First-principles data

r²SCAN predicts that Zn4TeSe2S [I-42m] has an rms atomic displacement of zinc per Cartesian direction at 298 K of 0.111 Å, an rms atomic displacement of tellurium per Cartesian direction at 298 K of 0.095 Å, an rms atomic displacement of selenium per Cartesian direction at 298 K of 0.094 Å and an rms atomic displacement of sulfur per Cartesian direction at 298 K of 0.094 Å.